Calculated properties

Co2Rh2Y4BC in No. 139 / PBEsol / calculated band gap: 0.00 eV